Calculated properties

Within r²SCAN, B substituting for C (site 3 of 5) in Nb2Si3C5 (P3m1) (1 in 20) is found to have a lattice constant a of 3.178 Å, a lattice constant c of 13.68 Å, a mean distance from the doped site to its 4 nearest neighbours of 2.085 Å and a change in volume per atom of 0.557 %.